At the PBEsol level, Mg2SiSe4 (space group P-3m1) shows a lowest optical phonon frequency at Γ (imaginary shown as negative) of 61.28 cm^-1, a threshold energy for strong absorption (10 per micrometer) of 3.110 eV, a reflectivity at 589 nm of 23.98 %, a refractive index at 589 nm of 2.916, an extinction coefficient at 589 nm of 0.094 and a refractive index at 193 nm of 2.509.

At the PBEsol level, matlockite-type CaFCl (-2.4% biaxial strain in the (001) plane) shows a lowest optical phonon frequency at Γ (imaginary shown as negative) of 142.2 cm^-1.

At the HSE06 level, Zr4C3P (space group R-3m) shows a lowest optical phonon frequency at Γ (imaginary shown as negative) of 119.2 cm^-1.

At the r2SCAN+D3(BJ) level, CO₂ (space group Pbcn) (at 8 GPa) shows a lowest optical phonon frequency at Γ (imaginary shown as negative) of -45.92 cm^-1.

At the PET-OMAD-S (machine-learned potential) level, BePb₃S₄ (space group R3̄m) shows a lowest optical phonon frequency at Γ (imaginary shown as negative) of -206.9 cm^-1.

At the PET-OMat-S (machine-learned potential) level, Cd₃Hg₅Se₄Te₄ (space group R3m) shows a lowest optical phonon frequency at Γ (imaginary shown as negative) of 12.57 cm^-1.

According to PET-OMat-S (machine-learned potential), K2LiMnH6 (space group P-3m1) has a lowest optical phonon frequency at Γ (imaginary shown as negative) of 84.81 cm^-1.

At the HSE06 level, ZnIn₂Se₄ (space group P4̄2m) shows a lowest optical phonon frequency at Γ (imaginary shown as negative) of 59.32 cm^-1.

According to MACE-MPA-0 (machine-learned potential), Zr₃PtNiMnAl₃ (space group P6̄) has a lowest optical phonon frequency at Γ (imaginary shown as negative) of 92.82 cm^-1.

At the MACE-MPA-0 (machine-learned potential) level, RbLuTe₂ (space group P6₃/mmc) shows a lowest optical phonon frequency at Γ (imaginary shown as negative) of 22.35 cm^-1.

At the PET-MAD-S 1.6+D3(BJ) (machine-learned potential) level, Cd2SiGeP3Sb (space group P1) shows a lowest optical phonon frequency at Γ (imaginary shown as negative) of 52.99 cm^-1.

According to PBEsol, Pd₂AgSn (space group P4/mmm) has a lowest optical phonon frequency at Γ (imaginary shown as negative) of 97.69 cm^-1.